DFT results

HSE06 hybrid DFT run on interstitial H near the interface of amorphous La2O3 on amorphous SiO2, 5.3 Å into the amorphous La2O3 from interface 2, bonded to 1 O at charge +1, bonded to 3 La at charge -1 (remark: one site in one model; a metastable level; the H stays a proton, with its electrons on the stack's own atoms; not converged with the cell's size; this method missed its lab check; includes rebonding) finished: energy of the vertical 0 → +1 charge transition level measured from the valence band edge of amorphous La2O3 = 2.63 eV, E_rel (q: 0 → +1, after the vertical transition) = 1.51 eV, ΔQ (+1/0) = 24.1 amu^½ Å
HSE06 hybrid DFT run on interstitial H atom in the vicinity of the a-La2O3/a-HfO2 interface, amorphous La2O3 layer, 0.1 Å away from interface 1, bonded to 1 oxygen when the charge is +1, and to 1 hafnium and 2 lanthanum when it is -1 (remark: one site in one model; a metastable level; the H stays a proton, with its electrons on the stack's own atoms; this method missed its lab check) finished: energy of the vertical 0 → +1 charge transition level measured from the valence band edge of amorphous La2O3 = 3.01 eV, E_rel (q: 0 → +1, after the vertical transition) = 1.19 eV, ΔQ (+1/0) = 4.8 amu^½ Å